DFT results

r2SCAN run on C at an interstitial site in the Σ3(111)[1-10] symmetric tilt grain boundary of bcc Mo, one C atom per 0.17 nm² of boundary, pulled along its normal at 0 K with the lateral lattice held, 30-site bicrystal 4.5 Å across at its narrowest with boundaries 14 Å apart (remark: not checked against measurements) finished: last normal stress before it first gives way = 31.8 GPa